First-principles data

pristine W(110), reaction C2F3O* → CF3* + CO* at a full inhibitor layer of CF3COOH (bound by CF3COOH → C2OF3* + O* + ½ H2; 3.4 per nm²), 1.48 nm² cell
functional: r2SCAN+rVV10
QTAIM charge of the reacting W atom at the transition state: 0.68 e